Computed values

At the PBEsol level, inverse perovskite Ba<sub>3</sub>GeO (space group Pnma, #62) shows a mean atomic volume of 29.8 Å³ per atom.
According to PBEsol, NbSnSi6C4Ge4 (space group Amm2, #38) has a mean atomic volume of 15.9 Å³ per atom.
At the PET-MAD-S 1.6 (machine-learned potential) level, Mg3Pd4Ga2 (space group P-3m1) shows a mean atomic volume of 15.4 Å³ per atom.
At the r2SCAN level, Ca4HgSe5 (space group R-3m) shows a mean atomic volume of 25.8 Å³ per atom.
According to PET-OMat-S (machine-learned potential), Ni<sub>3</sub>Pt<sub>4</sub>Mo (space group I4/mmm, #139) (at a pressure of 6 GPa) has a mean atomic volume of 13.5 Å³ per atom.
At the PBEsol level, NbFePb<sub>2</sub>O<sub>6</sub> (space group Fm-3m, #225) (uniaxial strain ∥ [110]: +1.6%) (remark: not the ground state) shows a mean atomic volume of 12.7 Å³ per atom.
At the r2SCAN level, GaAlK<sub>2</sub>Se<sub>4</sub> (space group C2, #5) (C2 configuration, 100% heteroatomic pairs) shows a mean atomic volume of 30.2 Å³ per atom.
According to PBEsol, InNi<sub>2</sub>Co<sub>2</sub>U (space group C222<sub>1</sub>, #20) has a mean atomic volume of 13.6 Å³ per atom.